Calculated properties

SrRu2O6 (#162)
functional: rev-vdW-DF2
lowest zone-center optical phonon frequency (negative if imaginary): 104.1 1/cm

germanium disulfide (GeS2) (#33)
functional: r2SCAN meta-GGA
lowest zone-center optical phonon frequency (negative if imaginary): 69.53 1/cm
average high-frequency dielectric constant: 5.467
direction-averaged n(0): 2.338
experiment: GeS2 (amorphous): refractive index 2.2 (at 589 nm)

Ni2PtAg3Bi6 (R-3), +0.5% biaxial strain in the (0001) plane
functional: PET-OMAD-S (machine-learned potential)
lowest zone-center optical phonon frequency (negative if imaginary): 49.45 1/cm

SrSn5Te6 (C2/m)
functional: DFT (PBEsol)
lowest zone-center optical phonon frequency (negative if imaginary): 36.69 1/cm